DFT results

compound  system  method  remark  result
clean (110) surface of copper  reaction C5H14NSi* → CH2* + C4H12NSi* at a full inhibitor layer of (dimethylamino)trimethylsilane (bound by SiMe3(NMe2) → SiC5H14N* + ½ H2; 1.9 per nm²), supercell area of 1.08 nm²  transition-state theory on r²SCAN+rVV10  this method missed its lab check on layers' densities and losses; the saddle may be that of another motion; with estimated vibrations  Arrhenius E$_a$,fwd at 250 °C 1.38 eV; common logarithm of the preexponential factor (in s⁻¹) of the forward rate constant at 250 °C 13.6; lg(k$_{forward}$/s⁻¹) at 250 °C 0.2; log10 of the site-normalised forward rate (s⁻¹) at 250 °C, reverse step neglected 0.2
clean (111) surface of platinum  reaction C6H17N2Si* → CH2* + C5H15N2Si* at a full inhibitor layer of bis(dimethylamino)dimethylsilane (bound by SiMe2(NMe2)2 → SiC6H17N2* + ½ H2; 1.2 per nm²), supercell area of 1.67 nm²  transition-state theory on optB88-vdW//r²SCAN+rVV10  r2SCAN+rVV10 missed its lab check on layers' densities and losses; with estimated vibrations  Arrhenius E$_a$,fwd at 250 °C 1.27 eV; lg(k$_{forward}$/s⁻¹) at 250 °C 1.3; log10 of the site-normalised forward rate (s⁻¹) at 250 °C, reverse step neglected 1.3
bare W(110)  reaction C5H15N2Si* → CH3* + C4H12N2Si* at a full inhibitor layer of tris(dimethylamino)(methyl)silane (bound by SiMe(NMe2)3 → SiC5H15N2* + C2H6N*; 1.3 per nm²), 1.48 nm² cell  transition-state theory on r²SCAN+rVV10  this method missed its lab check on layers' densities and losses; a higher saddle may lie on the way; with estimated vibrations  Arrhenius E$_a$,fwd at 250 °C 1.18 eV; common logarithm of the preexponential factor (in s⁻¹) of the forward rate constant at 250 °C 12.9; lg(k$_{forward}$/s⁻¹) at 250 °C 1.6; log10 of the site-normalised forward rate (s⁻¹) at 250 °C, reverse step neglected 1.6
bare Ru(0001)  reaction C8H17S* → C8H16 + SH* at a full inhibitor layer of 1-octanethiol (bound by OctSH → C8H17S* + ½ H2; 5.7 per nm²), 1.57 nm² cell  transition-state theory on optB88-vdW//r²SCAN+rVV10  r2SCAN+rVV10 missed its lab check on layers' densities and losses; with estimated vibrations  Arrhenius E$_a$,fwd at 250 °C 1.47 eV; lg(k$_{forward}$/s⁻¹) at 250 °C -0.9; log10 of the rate constant of the reverse reaction in s⁻¹ at 250 °C 9.7; activation energy from the local Arrhenius slope for gaseous product desorption at 250 °C 1.49 eV; base-10 logarithm of the product desorption rate constant in s⁻¹ at 250 °C 3.9
clean (110) surface of molybdenum  reaction C2H5S* → C2H5* + S* at a full inhibitor layer of diethyl disulfide (bound by Et2S2 → 2 C2H5S*; 2.6 per nm²), supercell area of 1.54 nm²  transition-state theory on optB88-vdW//r²SCAN+rVV10  r2SCAN+rVV10 missed its lab check on layers' densities and losses; with estimated vibrations  Arrhenius E$_a$,fwd at 250 °C 0.44 eV; lg(k$_{forward}$/s⁻¹) at 250 °C 9.0; log10 of the site-normalised forward rate (s⁻¹) at 250 °C, reverse step neglected 9.0